Simulation summary

- an O vacancy near the interface of amorphous HfO2 on amorphous InGaZn4O7, 2.7 Å into the amorphous InGaZn4O7 from interface 1, total charge +2, reaction: H in the O vacancy + H on a nearby anion → the vacancy + H2: HSE06 (remark: one path at one site in one model; not checked against measurements) ETS − EIS 0.70 eV, ETS − EFS 0.23 eV, reaction energy (negative = exothermic) 0.47 eV
- amorphous SrTiO3, reaction Sr-O + H2O → Sr-OH + H-O of one molecule with one Sr-O bond, at one 2.59 Å bond picked as typical, with the attacked Sr bonded to 7 O, and the leaving O to 1 Ti and 3 Sr at angles of 106°, 110° and 118° to the bond: PBE0-D3(BJ) on r²SCAN+rVV10 geometries (remark: the same calculation in r2SCAN+rVV10 missed its lab check on reaction energies; a learned potential made the glass; other bonds change too; the search is unsure in glasses with a metal; the attacked bond doesn't fully break) reaction energy relative to the gas-phase molecule and the pristine glass (negative = exothermic) 0.06 eV
- rhombohedral barium titanate, Ge dopant on a Ba site (Ge_Ba), with the pure elements as reservoirs: r²SCAN with HSE06 band edges (remark: not checked against measurements) formation energy for EF in the middle of the band gap 5.29 eV, stable charge state q at midgap EF 0.00 e
- zinc-blende AlAs (F-43m), Cu migration by the interstitial mechanism, path: the lowest for long-range travel, charge +1: HSE06 (remark: not checked against measurements) lowest principal component of the activation elastic dipole tensor, transition state minus the orientation average of the ground state (positive if the crystal expands) -0.8 eV, middle eigenvalue of ΔP = P_saddle − ⟨P_ground state⟩, with ⟨ ⟩ the average over orientations (positive for lattice expansion) -0.2 eV, maximum eigenvalue of the elastic dipole difference P_saddle − ⟨Pgs⟩, with ⟨ ⟩ the average over orientations (positive = expansive) -0.2 eV
- the reaction CH3C(CH3)NC(CH3)N* → CH3C(CH2)NC(CH3)N* + H* on Al/Ni-terminated NiAl(110): rev-vdW-DF2 (remark: not checked against measurements) ΔE_rxn (species adsorbed separately) 0.08 eV
- gas-phase reaction BH2I → BH + HI: transition-state theory on r²SCAN-D4//PBE0-D3(BJ) (remark: not checked against measurements; the saddle lies below the separated products; the program warned about an electronic state) log10 of the HPL rate constant k∞ in s⁻¹ at 200 °C -31.6, log10 of the HPL rate constant k∞ in s⁻¹ at 300 °C -23.2, log10 of the HPL rate constant k∞ in s⁻¹ at 400 °C -17.5
- one Rh atom on suspended single-layer 1H-MoS2 containing one Mo vacancy: RPBE on r²SCAN+rVV10 geometries (remark: the same calculation in r2SCAN+rVV10 missed its lab check) E_bind at the most favourable binding site, free-atom reference, positive when bound 8.01 eV, ETS − E_free atom for penetration through the sheet -4.68 eV, ΔE_min (ref. adatom on pristine sheet) -5.66 eV, energy at the through-sheet saddle point with respect to an adatom on the defect-free sheet -2.33 eV
- monoclinic (P21/c) ZrO2 with Sr on 3.12% of the cation sites and compensating vacancies on 1.56% of the O sites, clamped to the polar phase's (001) plane at -3% biaxial strain, in its own lowest orientation, one quasi-random Zr31SrO63 cell: HSE06 on r²SCAN+rVV10 geometries (remark: not checked against measurements) computed band gap (counting any defect levels) 5.31 eV
- OH-terminated a-MoO3 (4.1 OH/nm²) as a model for molybdenum native oxide, reaction MoOF4 → MoOF3* + F*, 1.46 nm² cell, gas at 10 Pa: transition-state theory on r²SCAN+rVV10 (remark: this method missed its lab check on sticking probabilities; from a constrained structure, not a true saddle; one patch of a glass that a learned potential made; with estimated vibrations) log₁₀ of the Arrhenius prefactor for the surface reaction starting from the adsorbed state, in s⁻¹, at 250 °C 13.0, log10 of the surface reaction rate constant relative to the adsorbed state, k in s⁻¹, T = 250 °C 0.8
- solid W(C11H14)(CO)3 (C11H14 has SMILES CC1Cc2ccccc2C1C), molecular crystal, space group P212121, 4 formula units per primitive cell, hypothetical packing copied from the Cr analogue: r²SCAN+rVV10//rev-vdW-DF2 (remark: the same calculation in rev-vdW-DF2 missed its lab check on differences between like compounds) ΔE_sub (static, no vibrations) 130.3 kJ mol⁻¹, estimated sublimation enthalpy ΔH_sub at 298 K (static ΔE_sub − 2RT) 125.3 kJ mol⁻¹
- β-Si3N4(0001) with 6.0 NH2 and 6.0 NH per nm², surface N atom (bonded to H and Si, and to Si of the adsorbate; donating an H bond to N; level with the adsorbate-free surface's top heavy atom) beside the adsorbed product of the step N-H* + Si2Cl6 → N-Si(SiCl3)Cl2* + HCl (SiCl3 = trichlorosilyl), coverage 0.67 per nm²: HSE06 ΔSCF on r²SCAN+rVV10 geometries (remark: its lab check passed, but had no case like this; the product may have lower forms) N 1s XPS peak position on a binding-energy scale zeroed at the adsorbate-free surface's vacuum level and calibrated with one measured line 401.76 eV, binding energy offset of the nitrogen 1s photoemission peak from the substrate's own peak 1.33 eV
- acid hydrolysis of the Si–N bond in the silicon nitride cluster model Si(NH2)2F-N(SiH3)2 by H3O⁺ in aqueous solution, 3 further explicit waters, etchant at 1 mol/L, associative path: PBE0-D3(BJ)/SMD//B3LYP-D4 (remark: this method missed its lab check; in ωB97M-V/SMD it lies below a neighboring minimum, so is no barrier from that side) Gibbs free energy of TS3 (2 H transfers) relative to the separated reactants at 25 °C -9.8 kJ mol⁻¹
- gaseous TiH2F, name: fluorodihydridotitanium: PBE0-D3(BJ)//ωB97X-D3(BJ) (remark: not checked against measurements; an electronic state is unsure) vertical detachment energy of the anion 1.42 eV
- bilayer of MoSSe (Se-Mo-S from the bottom) on MoSSe (S-Mo-Se from the bottom) sliding from AbA BcB to AbA CaC stacking, sites lettered from the bottom, anions in capitals: optB86b-vdW (remark: not checked against measurements; sensitive to the choice of valence shells) interlayer binding energy 24.63 meV/Å², potential energy barrier for sliding one layer over the other 14.64 meV per unit cell, area-normalized sliding barrier 1.626 meV/Å², maximum interlayer shear stress 442 MPa
- threefold-coordinated Si atom bonded to two Si and one O, close to the HfO2/Si(001) interface, 0.6 Å into the Si from interface 2, the lower (001) face of Si against HfO2, total charge +1, reaction: Si-H + H on an anion → bare Si + H2: r2SCAN (remark: one path at one site in one model; the same calculation in HSE06 missed its lab check) energy of the activated complex (ref. neutral DB alone, H2(g) and one hole at the Si VB edge) 0.01 eV, final-state energy minus the summed energies of the lone neutral dangling bond, gas-phase H2 and a hole at the Si valence band edge -0.04 eV
- bare TiN(100), GaCl3 adsorbed, 1.16 nm² cell: transition-state theory on r²SCAN+rVV10 (remark: not checked against measurements; the adsorbed molecule has a nearly broken bond) Arrhenius activation energy of molecular desorption at 250 °C 3.31 eV, base-10 logarithm of the Arrhenius A factor for non-dissociative desorption in s⁻¹ at 250 °C 16.2, log10 of the rate coefficient for molecular desorption in s⁻¹ at 150 °C -23.3, log10 of the rate coefficient for molecular desorption in s⁻¹ at 250 °C -15.7, log10 of the rate coefficient for molecular desorption in s⁻¹ at 350 °C -10.6, log10 of the rate coefficient for molecular desorption in s⁻¹ at 450 °C -7.0
- monoclinic (P21/c) ZrO2 with N on 3.12% of the anion sites and compensating vacancies on 1.56% of the O sites, clamped to the polar phase's (001) plane at 0% biaxial strain, in its own lowest orientation, Zr32O61N2 cell: HSE06 on r²SCAN+rVV10 geometries (remark: not checked against measurements) computed band gap (counting any defect levels) 4.77 eV
- O-vacancy defect near the interface of an amorphous HfO2 film on amorphous Al2O3, 0.3 Å into the amorphous Al2O3 from interface 2, at a site bonded to 1 Al + 2 Hf, Fermi level at the VBM of amorphous HfO2, against O2 molecules: HSE06 (remark: one site in one model; the defect moves or rebonds away from this site; not converged with the cell's size; a lower structure may be missing; not checked against measurements) E_f (q = +2) -3.37 eV
- beta-gallium oxide, H–Be defect pair (H_i–Be_Ga), charge +1, at a 4-fold site of Ga, C1 symmetry, atom: the defect's Be, with 4 O as neighbours: r2SCAN (remark: a nearby empty level may soften the modes too much) highest local vibrational mode (LVM) frequency with only this atom allowed to move 728 cm^-1, Einstein wavenumber along the intermediate principal axis (all other atoms fixed) 564 cm^-1, Einstein-oscillator wavenumber ν̃_E for one atom vibrating along its axis of smallest force constant in an otherwise rigid lattice 470 cm^-1
- gas-phase ion-pair formation e⁻ + Ru(CO)2(CNMe) → Ru(CO)2⁺ + CNMe⁻ (as loosely held pieces) + e⁻, CNMe: methyl isocyanide: PBE0-D3(BJ)//ωB97X-D3(BJ) (remark: not checked against measurements) thermodynamic energy threshold E_thr at 0 K 9.72 eV
- dissociation of rearranged CoHF2⁺ into CoF2⁺ and H in the gas phase: ωB97M-V//ωB97X-D3(BJ) (remark: not checked against measurements) reaction energy for dissociation at 0 K 4.51 eV
- HI on hydroxylated α-quartz SiO2(0001) with 9.7 geminal (Q2) silanols per nm², coverage 0.70 per nm², intact: rev-vdW-DF2//r²SCAN+rVV10 (remark: the same calculation in r2SCAN+rVV10 missed its lab check) Ead (negative values indicate attraction to the surface) -0.20 eV
- amorphous SiO2 with one OH group to six Si (modelled as Si36O75H6), one H2 molecule, at one cell's bottleneck, in a ring of 12 Si and 12 O atoms, centred 2.43 Å from the nearest atom of the undisturbed glass, closest contact H to O 2.40 Å, at the transition state: r²SCAN+rVV10 (remark: the glass is a bond-switching model) net Bader charge on the molecule 0.01 e, bond length r of the molecule 0.743 Å, displacement of the most displaced atom of the amorphous host 0.14 Å, strain energy of the glass network 0.04 eV
- 4H-SiC (P63mc), S on C's site, 4H polytype, hexagonal (h) C site, neutral, 1e20 defects/cm³: HSE06 (partly with r²SCAN force constants) + T-matrix and Boltzmann transport (remark: the same calculation in r2SCAN missed its lab check; from a small supercell, whose images affect the defect strongly) average defect scattering rate of 2 THz phonons from mass contrast alone 0.037 ns⁻¹, average defect scattering rate of 3 THz phonons from mass contrast alone 0.20 ns⁻¹, average defect scattering rate of 4 THz phonons from mass contrast alone 0.72 ns⁻¹, average defect scattering rate of 6 THz phonons from mass contrast alone 5.3 ns⁻¹, average defect scattering rate of 8 THz phonons from mass contrast alone 32 ns⁻¹, average defect scattering rate of 12 THz phonons from mass contrast alone 18 ns⁻¹